Computed values

## zinc-blende ZnTe, O substitutional on Te (OTe), neutral, O relaxed off the site
PBEsol results
distance from O to Zn (the 3 nearest Zn among the neighbors of O and of its starting site): 1.95 Å
stretching force constant between O and Zn (the 3 nearest Zn among the neighbors of O and of its starting site): 6.2 eV/Å²
distance from O to Zn (the 4th nearest Zn among the neighbors of O and of its starting site): 3.65 Å
stretching force constant between O and Zn (the 4th nearest Zn among the neighbors of O and of its starting site): -0.4 eV/Å²